DFT results

## SiO$_2$(101) (α-cristobalite, 4.9 single silanols/nm²), band of the Si-O stretch of OH bonded to Si (mixed with the motion of the slab's own bonds; bend of OH bonded to Si; the higher in wavenumber of 2 such; 3 modes per cell) at the reacting site after the step La-O-H* + HfCl4 → La-O-HfCl3* + HCl (earlier: LaCp3 binds at O-H and loses Cp as CpH, then H2O replaces the grafted group's Cp with OH, releasing CpH (twice)), 1.6 nm² cell
r²SCAN+rVV10 results
remark: such values missed their lab check in r2SCAN+rVV10; the product may have lower forms
lowest harmonic normal-mode frequency within the band: 957 cm⁻¹
highest harmonic normal-mode frequency within the band: 979 cm⁻¹